1. gas-phase oxidative addition Rh(EtCp)(CO) + CH4 → RhH(EtCp)(CH3)(CO): PW6B95-D3(BJ)//ωB97X-D3(BJ) (remark: the same calculation in ωB97M-V missed its lab check on transition metals' reaction enthalpies) reaction enthalpy at 298 K -58.4 kJ/mol
2. alpha-gallium nitride, vacancy–cadmium complex (V_Ga–Cd_Ga), total magnetic moment 2 μB for q = 0 and 3 μB for q = -1, metastable configuration at q = 0: HISS (remark: the same atoms are lower as another defect; may be a broken-symmetry spin state; the spin is unsure; such values missed their lab check) vertical emission energy if radiative (electron capture at charge 0) 1.85 eV, vertical photoionization energy (electron release from charge -1) 3.20 eV, vertical emission energy if radiative (hole capture at charge -1) 0.86 eV, vertical photoionization energy (hole release from charge 0) 2.21 eV
3. tantalum nitride (P-6m2), interstitial sulfur (S_i) diffusion, minimum-energy state with S replacing and expelling an N atom, at the highest saddle for diffusion within the (001) plane, 3 N and 3 Ta around S: r2SCAN meta-GGA shortest S-N distance 1.86 Å, shortest S-Ta distance 2.15 Å, distance of S from the nearest ideal N site 1.38 Å, length of S's hop 0.83 Å
4. the aqueous reaction H2O2 + Si(OH)3(SiH2SiH3) → H2O + Si(OH)3(OSiH2SiH3), undissociated molecules at 1 mol/L in pure water, no explicit solvent: LC-ωPBE-D3(BJ)/SMD//B3LYP-D4 (remark: checked against only a few measurements) Gibbs energy of reaction at 25 °C -523.1 kJ/mol
5. Pt(111) with one Pt atom 2.3 Å below the surface replaced by Nb: r2SCAN+rVV10 on rescaled rev-vdW-DF2 geometries (remark: the same calculation in rev-vdW-DF2 missed its lab check on pure metals) substitution energy (Nb taken from solid Nb, Pt returned to solid Pt) -3.95 eV, segregation energy (from the like site 4.6 Å deep, negative if this site is favored) -0.32 eV
6. Al(CH3)3 adsorbed on Ru(10-15) with a precoverage of 7.4 CH3 nm⁻², 1.35 nm² surface supercell: rev-vdW-DF2 (remark: a bond is so stretched that an adsorbate may be little more than its pieces; the layer rearranges into a higher form than its reference, and a lower one may exist; an adsorbed state may be short-lived) shortest bond from adsorbate Al to surface Ru 2.54 Å, shortest bond from adsorbate C to surface Ru 2.17 Å, longest Al-C bond length within the adsorbate 2.36 Å
7. gaseous BI, name: boron monoiodide: binary-encounter-Bethe (BEB) theory on G0W0 levels//ωB97X-D3(BJ) (remark: not checked against measurements) electron energy at the peak of the ionization cross section 55 eV
8. gaseous GaF3(C2H4), name: (ethylene)trifluorogallium: binary-encounter-Bethe (BEB) theory on G0W0 levels//ωB97X-D3(BJ) (remark: this method missed its lab check) peak total electron-impact ionization cross section 11.0 Å²
9. rutile tin dioxide (P42/mnm), rhodium dopant on a tin site, charge 0, spin 1/2, about D2h symmetry, nucleus: Rh with 6 O at 1.97 to 2.01 Å, part of the defect and with the most spin: r2SCAN on HSE06 geometries net spin on the atom (in its Voronoi cell) 0.653 electrons
10. Cu Σ5 (001) twist GB (fcc) with Ga, substitutional at the most open Cu site, one solute per 0.64 nm²: r2SCAN meta-GGA (remark: this method missed its lab check) segregation energy from a substitutional site in bulk Cu (negative if bound) -0.13 eV
11. Ta3N5 in the amorphous state, one He atom, most favorable site in one cell, center to nearest glass atom 2.53 Å before insertion, shortest contact after insertion 2.57 Å for He–N, no thermal motion: r2SCAN+rVV10 (remark: a learned potential made the glass) harmonic wavenumber of the guest with the glass held still (highest mode) 380 cm-1, harmonic wavenumber of the guest with the glass held still (2nd highest mode) 380 cm-1, harmonic wavenumber of the guest with the glass held still (3rd highest mode) 180 cm-1
12. reactant complex of the gas-phase ligand exchange IrF6 + Al(N(CH3)2)3 → Ir(N(CH3)2)F5 + Al(N(CH3)2)2F, quartet state: ωB97X-D3(BJ) (remark: spin-contaminated) net spin population on the first reactant's atoms 1.01
13. interstitial Fe atom close to the interface between SiO2 and Si(001) (model no. 2), 1.5 Å into the Si from interface 1, bonded to 4 O at charge +2, bonded to 6 Si at charge -2: HISS (remark: one site in one model; includes a wider rearrangement of the stack; its rebonding leaves an atom further out short of a bond; the defect moves or rebonds away from this site) effective correlation energy U (charge -1) 0.34 eV
14. InAlP2 (P-4m2) with Cd on 3.12% of the Al sites (3.4×10²⁰ cm⁻³), ordered alloy, periodic array of neutral dopants, at the undoped r2SCAN lattice, no spin-orbit coupling: LAK on r2SCAN geometries (remark: not checked against measurements) Fermi level below the valence band edge 0.118 eV, Fermi level below the conduction band edge 2.404 eV
15. bare tetragonal SrTiO3(001), SrO-ended, ordered monolayer of the phosphonic acid C12H27O3P (R-PO(OH)2 → RPO3H* + H*, R = dodecyl, H* on a surface anion), molecular coverage 2.2 nm⁻², 2 per periodic cell: r2SCAN+rVV10 on rev-vdW-DF2 geometries (remark: not checked against measurements; protons moved, so the layer isn't quite the equation's product; includes a rearrangement of the surface) reaction energy per molecule (from the uncoated surface and the gas, negative if favourable) -4.44 eV
16. clean InP(110) surface after uptake of 2.0 O atoms/nm², surface unit cell of 1.47 nm²: r2SCAN+rVV10 (remark: a rebuilt layer, which a real surface needn't reach; from a provisional projection) mean O-In ICOHP (added O bonded to 1 In and 1 P) -4.02 eV, mean O-In bond order ICOBI (added O bonded to 1 In and 1 P) 0.47, mean O-P ICOHP (added O bonded to 1 In and 1 P) -11.27 eV, mean O-P bond order ICOBI (added O bonded to 1 In and 1 P) 1.19